Simulation summary

We ran rev-vdW-DF2//r2SCAN+rVV10 on the reaction Ru(EtCp)(dmpd) → C14H19Ru* + H* (by C-H scission; Ru(EtCp)(dmpd) = (2,4-dimethylpentadienyl)(ethylcyclopentadienyl)ruthenium) at a full inhibitor layer of pyridine (bound by pyridine → pyridine*; 2.5 per nm²), less one molecule per cell, on clean (0001) facet of Ru (1.57 nm² cell) (remark: not checked against measurements) and found that its reaction energy to the adsorbed products, relative to the separated reactants is -1.43 eV.